Calculated properties

[r²SCAN] CoPt7 [Fm-3m]: formation energy = -0.09 eV atom⁻¹